Simulation summary

| Compound | Symmetry | System | Theory | Remark | Result |
|---|---|---|---|---|---|
| MgCdZnSe3 | Cm | neutral Zn vacancy (V_Zn), 36-atom host supercell | LDA | doubtful: the moment doesn't fit the electron count, so bands are partly filled on this k-mesh | net spin moment of the cell 1.554 μB; largest spin moment on one atom 0.289 μB |
| Au5Ag6Ga | - | slab cut parallel to the (001) plane, thickness ≈ 12 Å, indexed as {110} in the underlying tetragonal cell | WC | doubtful | density of states within about 0.2 eV of the Fermi level 0.339 states/eV per atom |
| Sc4AsSe3 | I4/mmm | Si substituting for As, 1 in 4 | HSE06 | doubtful: it includes the strain energy of another functional's geometry | substitution energy 1.16 eV |
| rock-salt TiN | Fm-3m | Si substituting for Ti, 1 in 27 | r2SCAN | - | lattice constant a 4.224 Å; mean distance from the doped site to its 6 nearest neighbours 1.948 Å; change in volume per atom -0.635 % |